Computed values

gallium phosphide (GaP), B<sub>Ga</sub> defect, neutral charge state; GGA-PBEsol; isotropic on-site force constant of B: 11.1 eV/Å²
zinc blende Ge<sub>0.5</sub>Si<sub>0.5</sub> in F-43m, B<sub>i</sub> defect, ordered approximant, net defect charge +1 e; r²SCAN; on-site IFC of B (softest axis): 5.2 eV/Å²; B self-force constant in the principal direction of intermediate stiffness: 5.2 eV/Å²; on-site spring constant k<sub>max</sub> of boron in the direction of greatest stiffness: 17.8 eV/Å²
wurtzite beryllium oxide in P6<sub>3</sub>mc, B<sub>Be</sub> defect, defect charge -1, B relaxes away from the ideal site; HSE; on-site IFC of B (softest axis): 23.7 eV/Å²; B self-force constant in the principal direction of intermediate stiffness: 27.6 eV/Å²; on-site spring constant k<sub>max</sub> of boron in the direction of greatest stiffness: 32.1 eV/Å²
magnesium oxide (MgO), B<sub>Mg</sub> defect, defect charge -1, B relaxes away from the ideal site; GGA-PBEsol; on-site IFC of B (softest axis): 7.1 eV/Å²; B self-force constant in the principal direction of intermediate stiffness: 7.1 eV/Å²; on-site spring constant k<sub>max</sub> of boron in the direction of greatest stiffness: 21.6 eV/Å²
ZnInGaO4 in R3m, B on Ga's site, ordered model, charge +2, B relaxed off the site; HSE; on-site IFC of B (softest axis): 22.0 eV/Å²; B self-force constant in the principal direction of intermediate stiffness: 28.2 eV/Å²; on-site spring constant k<sub>max</sub> of boron in the direction of greatest stiffness: 31.8 eV/Å²
aluminum nitride (AlN), B<sub>i</sub> defect, net charge +3 e; GGA-PBEsol (remark: from a small supercell, whose images affect the defect strongly); on-site IFC of B (softest axis): 14.2 eV/Å²; B self-force constant in the principal direction of intermediate stiffness: 33.1 eV/Å²; on-site spring constant k<sub>max</sub> of boron in the direction of greatest stiffness: 33.1 eV/Å²
sphalerite ZnSe, substitutional boron on the zinc site, charge state +1; r²SCAN; isotropic on-site force constant of B: 9.3 eV/Å²
aluminum antimonide (AlSb), B<sub>Al</sub> defect, neutral charge state; GGA-PBEsol; isotropic on-site force constant of B: 8.5 eV/Å²
beta-silicon nitride, B<sub>N</sub> defect, N site at Wyckoff position 2c (3-fold axis), charge state 0, relaxed geometry with off-site B; HSE; on-site IFC of B (softest axis): 12.1 eV/Å²; B self-force constant in the principal direction of intermediate stiffness: 29.9 eV/Å²; on-site spring constant k<sub>max</sub> of boron in the direction of greatest stiffness: 29.9 eV/Å²
cubic diamond (carbon), B<sub>i</sub> defect, net charge +1 e; r²SCAN; on-site IFC of B (softest axis): 10.8 eV/Å²; B self-force constant in the principal direction of intermediate stiffness: 51.8 eV/Å²; on-site spring constant k<sub>max</sub> of boron in the direction of greatest stiffness: 77.9 eV/Å²
indium phosphide (InP), B<sub>In</sub> defect, neutral charge state; HSE; isotropic on-site force constant of B: 9.7 eV/Å²
4H-silicon carbide, B<sub>Si</sub> defect, 4H polytype, -1 charge state at the silicon h site; HSE; on-site IFC of B (softest axis): 16.2 eV/Å²; B self-force constant in the principal direction of intermediate stiffness: 16.9 eV/Å²; on-site spring constant k<sub>max</sub> of boron in the direction of greatest stiffness: 16.9 eV/Å²
bixbyite In2O3 in Ia-3, B on In's site, C2-symmetric In site, neutral, B relaxed off the site, like an interstitial beside a vacancy; GGA-PBEsol; on-site IFC of B (softest axis): 15.2 eV/Å²; B self-force constant in the principal direction of intermediate stiffness: 35.0 eV/Å²; on-site spring constant k<sub>max</sub> of boron in the direction of greatest stiffness: 38.7 eV/Å²